formula, symmetry, system, functional, remark, result
WScBa₂O₆, "Fm-3m, No. 225", -, r2SCAN, the magnetic order is undecided, magnetic moment per atom 0.00 μB per atom
Cs2Ba2TiNb2O10, Cmcm, temperature: 300, r2SCAN, -, "highest principal lattice thermal conductivity (LTC) at 300 K from an r2SCAN phonon BTE calculation 3.85 W m-1 K-1; isotopically pure average lattice thermal conductivity at 300 K (r2SCAN, BTE) 2.85 W m-1 K-1; τ_4ph⁻¹/τ_tot⁻¹ for heat-carrying modes (r2SCAN-BTE, T = 300 K) 5.3 %; mean free path above which phonons carry half of the heat at 300 K (Boltzmann transport, r²SCAN) 15.2 nm; a-axis lattice thermal conductivity at 300 K (r2SCAN, phonon BTE) 3.85 W m-1 K-1; κ_lat,b (300 K, BTE, r2SCAN) 3.70 W m-1 K-1"
Ga₂Ni₇O₁₀, "P-1, No. 2", -, r2SCAN+U, -, average volume per atom 9.5 A^3/atom
Ga2GeO5, Pnma, -, HSE06, -, magnetic moment per atom 0.00 μB per atom
(10-11)-oriented Sn₁₀Au₄Pd₁₁IrSb₆ surface, "P-3m1, No. 164", -, LDA, -, E_surf 1.08 J m⁻²
KP4N7, Pnma, -, r2SCAN, -, magnetic moment per atom 0.00 μB per atom
SnIn₄Mg₂Na₈GeTeSe₄S₁₁, "P1, No. 1", -, r2SCAN, -, average volume per atom 21.7 A^3/atom
Ti₄Sc₃Mn₅O₁₆, "P2/m, No. 10", "neutral O vacancy (VO), O-rich conditions", r2SCAN, -, formation energy 5.38 eV
LaPdGe, P4/nmm, (001) surface, r2SCAN, -, E_surf 0.52 J m⁻²
(113)-oriented PdRe₃Ti₄ surface, "P4/mmm, No. 123", -, r2SCAN, -, E_surf 2.88 J m⁻²
Hf₃SmCaN₅, "P6₃mc, No. 186", dilute O solute, r2SCAN, -, ΔH_sol(O on N site) -5.99 eV; solution energy of O on the N site at saturation 0.43 eV; O_N defect relaxation volume ΔV_rel -0.7 Å3
Ca12Cr11TaO48, C222, -, r2SCAN+U, -, ΔE_f -2.45 eV per atom
CdPbTeO₆, "P321, No. 150", -, r2SCAN, -, average volume per atom 13.0 A^3/atom
MnMg₄Te₅, "I-4, No. 82", -, r2SCAN+rVV10, -, mass density 3.98 g/cm^3; decomposition energy (negative if stable) 11 meV per atom; cohesive energy of the solid 3.24 eV per atom
TiCu2P2, P-3m1, -, r2SCAN, -, mass density 5.53 g/cm^3; decomposition energy (negative if stable) -5 meV per atom; cohesive energy of the solid 4.46 eV per atom; D(E_F) 0.18 per eV per atom
Fe₂O₁₃N₄, "C2, No. 5", -, r2SCAN+U+rVV10, -, average volume per atom 11.9 A^3/atom
RuP₄O₁₁, "P-1, No. 2", -, r2SCAN+rVV10, -, average volume per atom 12.7 A^3/atom
Tb4Ga13, P2/m, -, r2SCAN, -, mass density 7.49 g/cm^3; D(E_F) 0.344 per eV per atom
Zr24IrO47, P1, -, r2SCAN, -, average volume per atom 11.9 A^3/atom
Pt₁₇Ge₉, "Amm2, No. 38", -, r2SCAN, -, ΔE_f -0.36 eV per atom
AlZnMg₆SbTe₇, "Pma2, No. 28", -, r2SCAN+rVV10, -, ΔE_f -0.84 eV per atom
MgSrGe, "P4/nmm, No. 129", -, r2SCAN, -, G-modulus 34 GPa; elastic modulus 80 GPa
SnBa₂Se₃F₂, "Pnma, No. 62", -, r2SCAN+rVV10, -, ΔE_f -2.43 eV per atom
Ti₅Cd₄N₄, "P-3m1, No. 164", -, r2SCAN, -, ΔE_f -1.24 eV per atom